formula	symmetry	system	theory	result	expt.
KrF2	I4/mmm	-	PBE0	ΔEf 0.05 eV per atom	KrF2 (solid): formation enthalpy 15.5 kJ/mol (298 K)
Dy1 N1 O2 Ti1	Pna21, orthorhombic	gap: HSE06, wavelength: 193, period: 100, width: 30, height: 150	r2SCAN with the gap of HSE06, with independent particles	film refractive index at 193 nm 2.32; k (film, λ = 193 nm) 0.97	-
Cu12 O16 Ti5	I23, cubic	-	an optimally tuned hybrid (PBE-based, with a spin-orbit correction)	calculated Eg^dir − Eg (optimally tuned hybrid) 0.19 eV	-
Ba6 Ir1 Pt1	R3, rhombohedral	-	r²SCAN	bulk modulus K 11 GPa	-